Calculated properties

Q: What does r²SCAN give for a Ga atom (bonded to 4 O; 3.97 Å from the defect) at an O vacancy (charge +2; the missing O was bonded to 1 In, 1 Ga and 2 Zn; nearest metals Zn at 2.2 Å, Zn at 2.4 Å, In at 2.4 Å, Ga at 3.0 Å and In at 3.6 Å) in a-InGaZnO4 (remark: not checked against measurements; a learned potential made the glass; includes a lasting rearrangement of the glass; without the cell's charged background, about 0.2 eV higher per unit of positive charge; with the core hole its sign may differ)?
A: The initial-state Ga 1s binding-energy shift (relative to its element's mean in the defect-free film) is -0.02 eV and the initial-state Ga 1s binding-energy shift (relative to the same atom without the defect) is -0.25 eV.